Simulation summary

r²SCAN+rVV10 predicts that monoclinic ordered MoS0.5Se1.5 (space group #6) has an average nearest-neighbor distance at the 6-coordinate Mo site of 2.536 Å. r²SCAN+rVV10 gives monoclinic MoTa2SnSe8 (space group #10) an average nearest-neighbor distance at the 6-coordinate Mo site of 2.623 Å. r2SCAN meta-GGA predicts that monoclinic Hf2TiMoO8 (space group #12) has an average nearest-neighbor distance at the 6-coordinate Mo site of 2.039 Å. r2SCAN meta-GGA predicts that monoclinic Ge2MoTe4 (space group #12) has an average nearest-neighbor distance at the 6-coordinate Mo site of 2.761 Å.